CsMn2FeSe4 (P2) was studied in HSE06, where its calculated smallest direct band-gap energy Eg,dir equals 2.27 eV. 3R-molybdenum ditelluride (R3m) was studied in r2SCAN+D4, where its ρ equals 7.47 g/cm3 and its energy above the convex hull of competing phases equals -77 meV atom⁻¹. Measurements on MoTe2 (P63/mmc) find a density of 7.7 g/cm³. Within r2SCAN+rVV10, LiMg2InTe4 (Pmn21) is found to have a calculated smallest direct band-gap energy Eg,dir of 2.35 eV. CdHfBr6 (R3) was studied in HSE06+D3, where its calculated smallest direct band-gap energy Eg,dir equals 4.09 eV and its ρ equals 5.33 g/cm3. Y4Si2Te9 (C2/m) was studied in r2SCAN+rVV10, where its cell volume per atom equals 33.8 Å³/atom. Magnéli phase V5O9 (P-1) was studied in r2SCAN+U, where its calculated band gap equals 0.10 eV. In experiments on it, the band gap is 0.2 eV. Within PBE0, RaHfF6 (R-3) is found to have a cell volume per atom of 16.4 Å³/atom. Within r2SCANh, Cs3TaS4 (Pnma) is found to have an enthalpy of formation of -1.57 eV per atom.